We ran r2SCAN on a neutral magnesium monovacancy (next to 4 Al and 8 Mg) in ordered Mg₃In₀.₅Al₀.₅ (P4/mmm, tetragonal) (32-atom simulation cell, with respect to the elemental phases) (remark: doubtful) and found that its E_form is 0.80 eV. We ran LDA on the (100) surface plane of AlAg₇ (I4/mmm, tetragonal) (8.1 Å thin film) and found that its theoretical band gap is 0.00 eV. We ran SevenNet-0 (machine-learned potential) on a neutral cesium monovacancy (16-fold site) in Li₄Cs₂AsSb (Pmm2, orthorhombic) (32-atom simulation cell, with respect to the elemental phases) and found that its E_form is 0.91 eV. We ran optPBE-vdW on arsenic at the oxygen position (site 2 of 2) in BiCd₂Ag₃O₆ (C2/m, monoclinic) (site fraction 1/18) (remark: doubtful: the average over energy may be far from the value at the Fermi level itself, and can even change the other way) and found that its DOS near EF (about ±0.4 eV) is 0.174 states/eV per atom. We ran SCAN on an isolated sheet of HfS₂ and found that its IP is 6.73 eV. When a neutral nickel monovacancy in NiPt₂Fe₉ (P4/mmm, tetragonal) (48-atom simulation cell, with respect to the elemental phases) is calculated with TM (remark: doubtful: it includes the strain energy of another functional's geometry), the E_form is 2.20 eV. When tellurium at the phosphorus position (site 1 of 5) in Al₅GaP₅As (Pm, monoclinic) (site fraction 1/10) is calculated with HSE06, the substitution energy E_sub is 1.66 eV. When the (100) surface of Ca4Pd2N (I4/mmm) (11.7 Å film) is calculated with PBEsol, the theoretical band gap is 0.00 eV. We ran HSE06 on neutral lithium in an interstitial position in AuScO₃ (Cmmm, orthorhombic) (30-atom simulation cell, with respect to the elemental phases) (remark: doubtful: it includes the strain energy of another functional's geometry) and found that its E_form is -2.10 eV. When the (001) surface plane of MnMgF₄ (C2/c, monoclinic) (7.3 Å thin film) is calculated with HISS, the electron affinity is 2.34 eV. When MgCs₂I₄ (I4/mmm, tetragonal) is calculated with MACE-MPA-0 (machine-learned potential), the mean atomic volume is 47.6 A^3/atom. When In substituting for Ge in Y2GeMoO8 (I-4) (1 in 4) is calculated with r2SCAN, the M_tot per cell is 1 μB and the maximum site-projected spin moment is 0.129 μB.